DFT results

amorphous SiO2 with 4.1 F per nm², Mo(CO)6 adsorbed, 1.45 nm² cell; r²SCAN+rVV10 (remark: one patch of a glass that a learned potential made; the slab has a lower form); adsorption-induced dipole moment per cell, positive if its positive end points away from the surface 0.04 e Å; zero-point energy (ZPE) contribution to the adsorption energy 0.02 eV; harmonic-limit adsorption entropy at 250 °C, 1 bar -177 J/(mol K)